Computed values

1. diamond (C), O_C–V_C center, net magnetization 3 μB (q = -1), 2 μB (q = -2): HISS (remark: the spin is unsure) total mass-weighted distortion ΔQ (-1/-2) 0.73 amu^½ Å, largest atomic displacement between the -1 and -2 charge states 0.17 Å
2. a-In-Ga-O (cation ratio In:Ga = 1:2), In atom (bonded to 5 O at 2.10 to 2.18 Å), quenched sample no. 4, free of defects: r2SCAN with semicore states (remark: such values missed their lab check, which had only other elements; a learned potential made the glass) ¹¹⁵In quadrupole coupling C_Q (eQV_zz/h) 277 MHz
3. bare Ir(111) surface, ordered monolayer of the thiol C11H24S (R-SH → RS* + ½ H2, R = undecyl): r2SCAN+rVV10 on rev-vdW-DF2 geometries (remark: this kind of calculation missed its lab check) surface density that minimises the energy per adsorbed molecule (3.93, 4.49 and 5.24 compared) 3.93 molecules/nm²
4. pristine m-WO3(001), ordered monolayer of the thiol C7H8S (R-SH → RS* + H*, R = benzyl, H* on a surface anion), molecules packed at 1.84 per nm², 1 to a cell: rev-vdW-DF2 (remark: protons moved, so the layer isn't quite the equation's product) average number of molecule–surface bonds 1 per molecule, S–W adsorption bond length (S of the molecule, W of the surface) 2.88 Å
5. fluorinated monoclinic HfO2(-111), with 18.3 F per nm², after 4.6 exchanges per nm² of O for 2 F, one impact of a neutral 50 eV Ar atom, incident along the normal, on a line that passes 0.85 Å from F 2.1 Å below the top and 1.61 Å from Hf 2.9 Å below the top, slab at 0 K, depths below the host's highest atom, negative above it: r2SCAN molecular dynamics (remark: one trajectory, not a mean) increase in potential energy at t = 25.7 fs 12.45 eV, increase in potential energy at t = 26.7 fs 12.60 eV, increase in potential energy at t = 48.5 fs 21.11 eV, increase in potential energy at t = 89 fs 28.54 eV, increase in potential energy at t = 202.4 fs 21.98 eV, increase in potential energy at t = 274.3 fs 19.93 eV
6. α-cristobalite SiO2(101) with 4.9 single silanols per nm², band of the Si-O stretch of OH bonded to Hf and Si (mixed with the motion of the slab's own bonds; bend of OH bonded to Si; 2 modes per cell) at the reacting site after the step O-HfCl3* + N2H4 → O-HfCl2(NHNH2)* + HCl (earlier: HfCl4 binds at O-H and loses Cl as HCl), 1.6 nm² cell: DFT (PBEsol) (remark: not checked against measurements; another conformer than in r2SCAN+rVV10; the product may have lower forms; less sure, as it couples to atoms that were held) surface-normal component of the infrared intensity per cell 58 km/mol
7. diamond cubic Si (Fd-3m), Au on Si's site next to B on Si's site, in its lowest form at each charge: HSE06 hybrid DFT (remark: the spin is unsure; the pair may not be bound) (0/-) defect level above the top of the valence band 0.62 eV, d(ET − EV)/dp, 0/-1 level 14 meV/GPa, d[EC − ε(0/-1)]/dP -32 meV/GPa
8. the reaction cyclo[C(CH3)(SiI3)CHCHCHCH]* → cyclo[C(CH3)(SiI2)CHCHCHCH]* + I* on Si-terminated ZrSi2(021) (axes c < a < b): harmonic transition-state theory on r2SCAN+rVV10//rev-vdW-DF2 (remark: the same calculation in rev-vdW-DF2 missed its lab check on barriers) log10(k1/s⁻¹), forward step, T = 200 °C 8.8, log10(k1/s⁻¹), forward step, T = 300 °C 9.5, log10(k1/s⁻¹), forward step, T = 400 °C 9.9, log10 of the reverse reaction rate per site in s⁻¹ at unit coverages and 300 °C -3.5, common logarithm of the reaction probability per molecule striking the surface from the gas at 300 °C 0.0
9. hexagonal CdS, Gd_Cd: HSE06 hybrid DFT dNN(Gd–S) at q = +1 2.64 Å, Gd off-site displacement, q = +1 0.08 Å
10. binding of neutral C6H15NO3 to [TaO(OH)3(H2O)2] in water yielding [Ta(C6H12NO3)(OH)2] and 4 H2O, ligand, in any protonation state: triethanolamine: DLPNO-CCSD(T)/CBS//B3LYP-D4 plus ωB97M-V/SMD solvation with no outer waters (remark: not checked against measurements, and ωB97M-V/SMD's mean absolute error on binding constants is 9.3 log units) log K at 25 °C 14.0
11. monoclinic O2Zr (P2_1/c), Sr_Zr, net magnetization 1 μB (q = +1), 0 μB (q = 0): r2SCAN meta-GGA (remark: the same atoms are lower as another defect; the host also self-traps holes; from an extrapolated curve; such barriers missed their lab check, and real ones can be far lower) classical hole capture barrier at charge 0 from the configuration coordinate diagram 0.16 eV, nonradiative hole capture barrier in the Marcus approximation, charge state 0 before capture 0.18 eV
12. near-interface V_O–H complex for a-Al2O3 on ZnO(11-20), 0.5 Å from interface 1 on the ZnO side: HISS (remark: one site in one model; the passivant doesn't stay bonded at the defect; its depth differs with its charge; not checked against measurements) H BE w.r.t. isolated atom (Fermi level at ZnO VB maximum, positive = bound) 5.56 eV, Eb vs. free H atom (EF = Ev + Eg/2 in ZnO, > 0 if bound) 3.84 eV
13. CoCp2 adsorbed on bare Mo(110), coverage 0.89 per nm², intact: rev-vdW-DF2 (remark: the same calculation in r2SCAN+rVV10 missed its lab check; partly dissociated, with a bond stretched by over 18%) adsorption energy, defined as E(adsorbate/surface) − E(surface) − E(free adsorbate) -4.32 eV
14. amorphous In-Ga-Zn oxide (In:Ga:Zn = 10:1:1), In atom (with a share of the trapped electrons; neighbours O at 2.15, 2.16, 2.17 and 2.39 Å; nearest metal In at 2.96 Å; 2.18 Å from the defect) at an O vacancy holding one H (charge -1; as H on metal; the missing O was bonded to 3 In; nearest metals In at 1.8 Å, In at 2.2 Å, In at 2.2 Å, In at 2.9 Å and In at 3.6 Å): r2SCAN meta-GGA (remark: such values missed their lab check, which had only other elements; a learned potential made the glass; it may ionize in a larger cell; metals trap two of the electrons, and in HSE06 such forms are almost never as stable as charge +1; the sign means little, as η is near 1) ¹¹⁵In quadrupole coupling C_Q (eQV_zz/h) -183 MHz, EFG tensor asymmetry 0.73
15. interstitial hydrogen close to the interface between pseudomorphic Al0.25Ga0.75As and GaAs(001), site 0.1 Å into the GaAs layer from interface 1, +1 charge state bonded to 1 As + 1 Ga, -1 charge state bonded to 1 Ga: HSE06 hybrid DFT (remark: one site in one model; a metastable level; this method missed its lab check; includes rebonding) mass-weighted distortion ΔQ (0/-1) 9.9 amu^½ Å
16. Si vacancy near the interface of Al2O3 on the (0001) face of 4H-SiC, depth 5.9 Å in 4H-SiC from interface 1, Si-face (0001) 4H-SiC/Al2O3, 4-fold C-coordinated site: HISS (remark: one site in one model; the same calculation in HSE06 missed its lab check) -1/-2 trap level above the valence band edge of 4H-SiC 2.82 eV, -2/-3 trap level above the valence band edge of 4H-SiC 3.12 eV, -3/-4 trap level above the valence band edge of 4H-SiC 3.63 eV
17. gas-phase dissociative ionization e⁻ + PCl2(NHtBu) → PCl2⁺ + NHtBu + 2 e⁻: CCSD(T)//ωB97X-D3(BJ) (remark: not checked against measurements) thermodynamic energy threshold E_thr at 0 K 11.92 eV
18. the reaction Al(CH3)2* + RuCl4* → Al(CH3)2Cl* + RuCl3* on Al/Ru-terminated RuAl(110): optB88-vdW//rev-vdW-DF2 (remark: the same calculation in rev-vdW-DF2 missed its lab check) activation barrier from reactants adsorbed at infinite separation 0.56 eV
19. c-CCCH2CHCCHCH2CH/Pt(111): rev-vdW-DF2 Bader net charge Q_ads -0.11 e, ΔΦ upon adsorption (1 adsorbate per 1.29 nm²) -1.17 eV, largest harmonic frequency of the adsorbed species 3003 cm-1
20. Ni2Si (Pnma), Ge_i diffusion, short axis b, intermediate axis a, long axis c: r2SCAN meta-GGA (remark: not checked against measurements) diffusion barrier along [010] 1.14 eV, 3D migration barrier 1.37 eV, dissolution energy of Ge at the rate-limiting saddle point (reference: bulk germanium) 5.44 eV, energy cost of the true interstitial over the most stable form, where it replaces a host atom on its site 0.44 eV, diffusion barrier between interstitial sites, excluding paths that rest on a host atom's site 0.70 eV
21. alpha-Al2O3, C_O–Ge_Al center, charge 0, spin 1/2, about C1 symmetry, nucleus: O with 3 Al at 1.87 to 1.99 Å and 1 Ge at 2.03 Å, 2.76 Å from the atom with the most spin: DD-PBE0 on HSE06 geometries isotropic ¹⁷O hyperfine constant A_iso -7.40 MHz, anisotropic ¹⁷O hyperfine coupling constant b (A∥ = a + 2b) -3.39 MHz, ¹⁷O CQ 2.99 MHz, local spin population from Voronoi analysis 0.019 electrons
22. β-Si3N4(0001) covered with OH (6.0 nm⁻²) and NH (6.0 nm⁻²), band of the antisymmetric Si-O stretch of O bonded to two Si (one mode per cell) at the reacting site after the step O-H* + SiMe3(NMe2) → O-SiMe3* + HNMe2, lateral cell size 1.5 nm²: DFT (PBEsol) (remark: not checked against measurements; the product may have lower forms; rough, from few k-points) absolute IR intensity A per cell (E ∥ surface, both directions summed) 160 km/mol
23. bulk GaF3 (R-3c), etch reaction GaF3(s) + 2 PEt3(g) → GaF3(PEt3)2(g): HSE06-D3(BJ)//r2SCAN+rVV10 (remark: only r2SCAN+rVV10 has a lab check's verdict) ΔE_rxn per atom removed (overall reaction) -0.13 eV
24. H2 on C-type (bixbyite) Y2O3(111) after fluorination to 3.1 bridging F per square nanometre, non-dissociative adsorption, θ = 0.52 nm⁻²: rev-vdW-DF2//r2SCAN+rVV10 (remark: not checked against measurements) adsorption energy, defined as E(adsorbate/surface) − E(surface) − E(free adsorbate) -0.14 eV